[r²SCAN] Na2SrPuF8 in I-4m2: magnetic polarization J = 0.27 T
[r²SCAN] La3Ni3Sn in P6_3/m: volume-specific absorption cross-section σ_abs/V of a small sphere in H₂O (400–700 nm) = 17 μm²/μm³, volume-specific absorption cross-section σ_abs/V of a small sphere in H₂O (700–1350 nm) = 4.4 μm²/μm³
[r²SCAN] BaRuAuP in P4/nmm: per-atom electron population of the occupied Ba(5p) states = 6.0, normalized first moment of the occupied Ba 5p projected density of states about EF = -14.10 eV, per-atom electron population of the occupied Ru(4d) states = 7.6, normalized first moment of the occupied Ru 4d projected density of states about EF = -2.90 eV, per-atom electron population of the occupied Au(5d) states = 9.8, normalized first moment of the occupied Au 5d projected density of states about EF = -4.45 eV
[r²SCAN] RhPd2Pt in P6_3/mmc: unscreened Drude ħω_p = 6.10 eV, unscreened plasma energy (minimum over polarisation directions) = 3.83 eV, negative of the ratio of the real to the imaginary part of the permittivity at 633 nm = 1.0, fraction of incident sunlight absorbed by an opaque specimen = 21 %, luminous transmittance of a 10 nm thick film = 18 %, hyperbolic spectral bandwidth Δ(ħω) = 0.00 eV
[r²SCAN+rVV10] Ag2AuTe2 in C2/m: reflectivity at 450 nm = 41 %, reflectivity at 550 nm = 42 %, reflectivity at 633 nm = 47 %, reflectivity at 650 nm = 48 %
[r²SCAN+rVV10] KTl2AuO2 in Pnnm: energy separation between the two highest valence bands = 0.00 eV
[r²SCAN+rVV10] Cs3NpSn2Te6 in C2/m: density of states at the Fermi level = 0.41 per eV per atom
[r²SCAN+rVV10] Ba2MgZrSe5 in Cmc2_1: magnitude of e²qQ/h at the Zr site = 31.4 MHz, highest Zr NQR frequency = 9.15 MHz
[r²SCAN] Ta7Nb5 in Cmmm: bulk modulus B = 191 GPa
[r²SCAN] ordered Hf0.5Ti0.5Zn3 in P4/mmm: elastic stiffness constant C11 = 139 GPa, elastic stiffness constant C12 = 91.2 GPa, elastic stiffness constant C13 = 103 GPa, elastic stiffness constant C33 = 125 GPa, elastic stiffness constant C44 = 82.9 GPa, elastic stiffness constant C66 = 81.7 GPa
[r²SCAN+rVV10] TlNiSbS3 in P2_1/m: theoretical band gap = 0.12 eV
[r²SCAN] Sm3AgSiS7 in P6_3: bulk modulus B = 74 GPa
[r²SCAN+rVV10] KHgNbBr6 in P-31c: theoretical band gap = 0.32 eV
[r²SCAN] Ca4In3Ge in Pmm2: ρλ product along the least favorable axis = 70.5 ×10⁻¹⁶ Ω m²
[r²SCAN] Ca2Ni3PdAs4 in P-4m2: nearest-neighbour bond length d(Ni–As) = 2.32 angstrom, nearest-neighbour bond length d(Pd–As) = 2.50 angstrom, nearest-neighbour bond length d(Ca–As) = 3.15 angstrom
[r²SCAN+rVV10] C2H10N2Nd2O16S4 in P-1: modulus of rigidity (G) = 21.6 GPa, modulus of elasticity in tension = 56.4 GPa, ν = 0.30, crystallographic density Dx = 3.31 g/cm3, inverse volume compressibility = 45.9 GPa, universal anisotropic index = 1.3
[r²SCAN] Ni2Pd3Cu in P4/mmm: ħω_p = 6.03 eV, r.m.s. Fermi speed = 3.91 ×10⁵ m/s, product of resistivity and mean free path = 7.58 ×10⁻¹⁶ Ω m², smallest principal plasma frequency = 5.75 eV, maximum plasma frequency = 6.17 eV, resistivity × MFP along the best axis = 6.74 ×10⁻¹⁶ Ω m²
[r²SCAN] ZrPdZn in Cmcm (remark: metallic, and in good metals electrons carry most of the heat): Pugh ratio (K/G) = 3.13, longitudinal sound velocity = 4.90 km/s, transverse sound velocity = 2.32 km/s, Debye velocity = 2.61 km/s, Debye temperature = 301 K, lower limit of lattice thermal conductivity = 0.80 W m-1 K-1
[r²SCAN] FrZnF4 in I4/mcm: hole effective mass in the ab plane = 3.2 m_e, hole effective mass along the c axis = 2.4 m_e
[r²SCAN] Ni2RuIr in I-4m2: volume per atom = 12.2 Å³ per atom
[r²SCAN+rVV10] Ga2BiSb in I-42d: modulus of rigidity (G) = 29.8 GPa, modulus of elasticity in tension = 74.6 GPa, ν = 0.25, crystallographic density Dx = 6.52 g/cm3, inverse volume compressibility = 49.9 GPa, universal anisotropic index = 0.49
[r²SCAN+rVV10] Ba2Al2Sb3 in C2/m: DOS at EF with SOC = 0.22 per eV per atom
[r²SCAN] CuRh(SO4)2 in C2/m: mean Bader effective charge QB of Cu = 1.08 e, mean Bader effective charge QB of Rh = 1.43 e, mean Bader effective charge QB of S = 4.04 e, mean Bader effective charge QB of O = -1.32 e
[r²SCAN] TiCo2Cu in P4/mmm: relative change in magnetic moment per unit volumetric strain, (dM/M)/(dV/V) = 2.64, inverse volume compressibility = 187 GPa
[r²SCAN+rVV10] AlSnS2 in P3m1: ħω_p = 3.89 eV, r.m.s. Fermi speed = 9.61 ×10⁵ m/s, product of resistivity and mean free path = 32.2 ×10⁻¹⁶ Ω m², smallest principal plasma frequency = 1.65 eV, maximum plasma frequency = 4.62 eV, resistivity × MFP along the best axis = 23.0 ×10⁻¹⁶ Ω m²
[r²SCAN+U] Fr2RbVF6 in R-3m: theoretical smallest direct band-gap energy Eg,dir = 1.91 eV, theoretical band-gap energy (incl. SOC) = 1.88 eV
[HSE06] CaAg2SiF8 in P2/m: theoretical smallest direct band-gap energy Eg,dir = 4.09 eV, theoretical band-gap energy (incl. SOC) = 4.02 eV
[r²SCAN] Ba2Ag5Zn4 in C2/m: imaginary part of the interband dielectric function at 3 eV = 6.2, imaginary part of the interband dielectric function at 5 eV = 3.6
[r²SCAN] ErCu2Si2 in I4/mmm: absorptive part ε2 of the interband dielectric function averaged from 800 to 2500 nm = 21
[r²SCAN] Zr4Ni3Ir in Pmm2: bulk modulus B = 156 GPa
[r²SCAN] La2Co3Sn in R-3m: average Bader volume of La = 21.6 Å³, average Bader volume of Co = 17.5 Å³, average Bader volume of Sn = 24.7 Å³
[r²SCAN+rVV10] Ba3OSeS in P2_1/m: bulk modulus B = 25 GPa